Computed values

| Crystal | Space group | Method | Remark | E$_{form}$ [eV per atom] |
|---|---|---|---|---|
| LuSc$_2$TaO$_7$ | C222$_1$ | r2SCAN | doubtful: it includes the strain energy of another functional's geometry | -3.7 |
| Ba2ZnCdO2Se2 | Pm | MACE-MPA-0 (machine-learned potential) | - | -1.6 |